Simulation summary

Crystal & Symmetry & System & Method & Remark & Formation energy [eV] \\
\hline
ordered CsCaP$_{0.5}$As$_{0.5}$ & P4mm & neutral Cs vacancy (next to 4 As, 4 Ca, 4 Cs and 2 P), 48-atom simulation cell, with respect to the elemental phases & LDA & doubtful: it includes the strain energy of another functional's geometry & 2.62 \\
Mg$_{2}$YSi$_{2}$ & P4/mmm & neutral Y vacancy, 30-atom simulation cell, with respect to the elemental phases & r2SCAN & - & 3.56 \\
GaAl$_{7}$N$_{7}$As & Pm & neutral native Al interstitial, 32-atom simulation cell, with respect to the elemental phases & r2SCAN & - & 5.63 \\
YZn$_{6}$Ga$_{2}$ & P4/mmm & neutral antisite Ga on the Y sublattice, 36-atom simulation cell, with respect to the elemental phases & AM05 & doubtful: it includes the strain energy of another functional's geometry & 3.16 \\
CsAgZrF6 & P312 & neutral Ar interstitial, 27-atom cell, from the pure elements & PBEsol & - & 0.26 \\
SrRuZnP & P4/nmm & neutral Ru vacancy, 32-atom simulation cell, with respect to the elemental phases & r2SCAN+rVV10 & - & 1.98 \\
Sc$_{2}$GeSe$_{4}$ & R3m & neutral Li in an interstitial position, 28-atom simulation cell, with respect to the elemental phases & TM & doubtful: it includes the strain energy of another functional's geometry & -1.68 \\
Ta$_{8}$Nb$_{5}$ & P-1 & neutral Ta vacancy (site 3 of 4), supercell size: 26 atoms, chemical potential limit: Ta-rich & PBEsol & - & 3.34 \\
BaCaZnSe$_{3}$ & Cmcm & neutral Ba vacancy, 36-atom simulation cell, with respect to the elemental phases & LDA & doubtful: it includes the strain energy of another functional's geometry & 7.25 \\
Y$_{3}$PdAuAgIn$_{3}$ & P3 & neutral Y vacancy, 27-atom simulation cell, with respect to the elemental phases & HSE06 & doubtful: it includes the strain energy of another functional's geometry & 3.21 \\
CaCu12 & C2/m & neutral Cu vacancy (site 3 of 3), 26-atom cell, Ca-rich & r2SCAN+D3(BJ)-ATM & - & 1.10 \\
TiMnAl$_{2}$ & P4/mmm & neutral C in an interstitial position, 32-atom simulation cell, with respect to the elemental phases & HSE06 & doubtful: it includes the strain energy of another functional's geometry & -0.34 \\
UCdO4 & Cmmm & neutral O vacancy (3-fold site), 24-atom cell, from the pure elements & HSE06 & doubtful: it includes the strain energy of another functional's geometry & 3.46 \\
YLu2TaO7 & Cmcm & neutral Lu-on-Y antisite, 44-atom cell, from the pure elements & optPBE-vdW & doubtful: it includes the strain energy of another functional's geometry & 0.44 \\
Ga2AlNP2 & Cm & neutral Ga vacancy (site 1 of 4), 36-atom cell, from the pure elements & r2SCAN+rVV10 & - & 0.96 \\
Ba$_{2}$MnS$_{3}$ & Pnma & neutral H in an interstitial position, 48-atom simulation cell, with respect to the elemental phases & PBEsol & not the ground state & 1.23 \\
Co$_{3}$Pt$_{13}$ & Amm2 & neutral Co vacancy (next to 2 Co and 10 Pt), supercell size: 32 atoms, chemical potential limit: Co-rich & SevenNet-0 (machine-learned potential) & - & 0.97 \\
monoclinic GeBiSbTe4 & P2, #3 & neutral Te self-interstitial, 28-atom cell, from the pure elements & r2SCAN+SOC & doubtful: it includes the strain energy of another functional's geometry & 0.68 \\
Zr$_{2}$MoGe$_{6}$ & C222 & neutral antisite Mo on the Zr sublattice, 36-atom simulation cell, with respect to the elemental phases & HSE06 & doubtful: it includes the strain energy of another functional's geometry & 1.75 \\
MgLaCu & P-62m & neutral Cu vacancy (9-fold site), 27-atom simulation cell, with respect to the elemental phases & PET-OMat-S (machine-learned potential) & - & 0.76 \\
ordered In$_{0.375}$Al$_{0.625}$P$_{0.75}$Sb$_{0.25}$ & Cm & neutral Sb vacancy (next to 4 Al), 48-atom simulation cell, with respect to the elemental phases & r2SCAN+SOC & doubtful: it includes the strain energy of another functional's geometry & 2.09 \\
AgMnO2 & C2/m & neutral O vacancy, 36-atom cell, from the pure elements & r2SCAN & not the ground state & 3.61 \\
HfCoAs & Pnma & neutral Co vacancy, 24-atom cell, from the pure elements & r2SCAN & - & 0.52 \\
Ag$_{3}$SiTe$_{4}$ & Pmn2$_{1}$ & neutral Ag vacancy (site 1 of 2), 32-atom simulation cell, with respect to the elemental phases & WC & doubtful: it includes the strain energy of another functional's geometry & 0.27 \\
ordered Mg$_{0.5}$Zn$_{0.5}$S$_{0.75}$Se$_{0.25}$ & Pm & neutral antisite Se on the S sublattice (site 1 of 3), 32-atom simulation cell, with respect to the elemental phases & PET-OMat-S+D3(BJ) (machine-learned potential) & - & 0.43 \\
ordered Mg$_{0.2}$Cd$_{0.6}$Zn$_{0.2}$Te & Cm & neutral antisite Zn on the Te sublattice (next to 3 Cd and 1 Zn), 30-atom simulation cell, with respect to the elemental phases & r2SCAN & doubtful & 3.60 \\
LaPd$_{6}$Cu$_{6}$ & C2/m & neutral Pd vacancy (site 2 of 3), 26-atom simulation cell, with respect to the elemental phases & PBEsol & - & 1.55 \\
SrCo$_{3}$B$_{2}$ & P6/mmm & neutral Sr vacancy, 36-atom simulation cell, with respect to the elemental phases & PBEsol & - & 0.11 \\
CaCu$_{2}$P$_{2}$ & I4/mmm & neutral Ca vacancy, 25-atom simulation cell, with respect to the elemental phases & HSE06 & doubtful: it includes the strain energy of another functional's geometry & 2.19 \\
ordered In$_{0.375}$Ga$_{0.5}$Al$_{0.125}$Sb & Cm & neutral antisite Al on the Ga sublattice (site 3 of 4), 48-atom simulation cell, with respect to the elemental phases & r2SCAN & - & -0.10 \\
ordered Si$_{0.5}$Ge$_{0.125}$Sn$_{0.375}$ & Pmm2 & neutral Ge vacancy, 32-atom simulation cell, with respect to the elemental phases & PBEsol & - & 1.63 \\
Hf$_{2}$Ta$_{2}$C$_{3}$ & R3m & neutral native Hf interstitial, 28-atom simulation cell, with respect to the elemental phases & HSE06 & doubtful: it includes the strain energy of another functional's geometry & 8.96 \\